Crystal; System; Theory; Remark; Bader atomic charge q(Ru) in the electronic ground state [e]; Bader charge of Ru with the core hole (hole charge included) [e]
Ru(0001), with a quarter layer of O in hcp hollows (2×2); "surface Ru atom (bonded to 9 Ru, and to Cl of the adsorbate; 1.2 Å below the adsorbate-free surface's top heavy atom) beside intact adsorbed GeCl4, coverage 0.99 per nm²"; r2SCAN on r2SCAN+rVV10 geometries; at best metastable, as a reacted form is lower; 0.06; -0.23